Computed values

Calculations on BaCaZn (P4/nmm) with r2SCAN+rVV10 yield a spectral width of the hyperbolic regime of 0.00 eV and an average interband dielectric loss factor ε″ over the 800–2500 nm band of 30.